First-principles data

chromic chloride (CrCl₃), ultrathin sheet, +2% equibiaxial in-plane strain by HSE06 -> maximum local spin moment 3.001 Bohr magnetons
HfNbC₂ [No. 123] by PET-MAD-S 1.6 (machine-learned potential) -> enthalpy of formation -0.91 eV per atom
Al3P2As [P3m1], on the lattice of Ga3P2As by PBEsol -> min. optical phonon freq. at Γ (imag. as negative) 73.45 cm⁻¹
HfZrN [Pm] by PET-OMat-S (machine-learned potential) (remark: without LO-TO splitting) -> ω_max(Γ) 511 cm⁻¹